Within transition-state theory on PBEsol with r2SCAN+rVV10's prefactor, an individual Mo adatom at the Cu(111) B-step with triangular microfacets (remark: the same calculation in r2SCAN+rVV10 missed its lab check on barriers; the adatom is metastable, as it's lower once it enters or rearranges the surface; only a scale, as the barrier is under 3 kT) is found to have a Γ_hop per path on the terrace at 25 °C of 3.5e+11 s⁻¹, a Γ_hop per path on the terrace at 100 °C of 4.2e+11 s⁻¹, a Γ_hop per path on the terrace at 250 °C of 5.1e+11 s⁻¹ and a Γ_hop per path on the terrace at 400 °C of 5.8e+11 s⁻¹.
Within transition-state theory on RPBE with PBEsol's prefactor, an isolated Rh adatom at an Mn-alloyed A-type step edge on Rh(111) (Mn in alternate edge sites) (remark: the same calculation in r2SCAN+rVV10 missed its lab check on barriers; the adatom is metastable, as it's lower once it enters or rearranges the surface; the added element's arrangement is assumed) is found to have a Γ_hop per path on the terrace at 25 °C of 4.8e+09 s⁻¹, a Γ_hop per path on the terrace at 100 °C of 1.6e+10 s⁻¹ and a Γ_hop per path on the terrace at 250 °C of 6.6e+10 s⁻¹.
Within transition-state theory on r2SCAN+rVV10 with PBEsol's prefactor, a single Ru adatom at a B step (with a triangular microfacet) of Ru(0001), with Ag in every third edge site (remark: this method missed its lab check on barriers; the adatom is metastable, as it's lower once it enters or rearranges the surface; the program warned about an electronic state; functionals disagree on its spin; the slab's magnetism may be an artefact; the added element's arrangement is assumed) is found to have a Γ_hop per path on the terrace at 25 °C of 210 s⁻¹, a Γ_hop per path on the terrace at 100 °C of 23000 s⁻¹, a Γ_hop per path on the terrace at 250 °C of 5.1e+06 s⁻¹ and a Γ_hop per path on the terrace at 400 °C of 1e+08 s⁻¹.
a single Ir adatom at an A step (with a square microfacet) of Ir(111) was studied in transition-state theory on r2SCAN+rVV10 (remark: this method missed its lab check on barriers), where its Γ_hop per path on the terrace at 25 °C equals 1.8e+06 s⁻¹, its Γ_hop per path on the terrace at 100 °C equals 3.2e+07 s⁻¹, its Γ_hop per path on the terrace at 250 °C equals 8.1e+08 s⁻¹ and its Γ_hop per path on the terrace at 400 °C equals 4.9e+09 s⁻¹.
Within transition-state theory on RPBE, a single Ru adatom at a B step (with a triangular microfacet) of fcc Co(111) (remark: the same calculation in r2SCAN+rVV10 missed its lab check on barriers) is found to have a Γ_hop per path on the terrace at 25 °C of 3.5e+10 s⁻¹ and a Γ_hop per path on the terrace at 100 °C of 8e+10 s⁻¹.
a lone Cu adatom at a step of Mo(110) whose edge runs along a close-packed row was studied in transition-state theory on PBEsol with r2SCAN+rVV10's prefactor (remark: the same calculation in r2SCAN+rVV10 missed its lab check on barriers), where its Γ_hop per path on the terrace at 25 °C equals 3.7e+07 s⁻¹, its Γ_hop per path on the terrace at 100 °C equals 2.9e+08 s⁻¹, its Γ_hop per path on the terrace at 250 °C equals 3e+09 s⁻¹ and its Γ_hop per path on the terrace at 400 °C equals 1.1e+10 s⁻¹.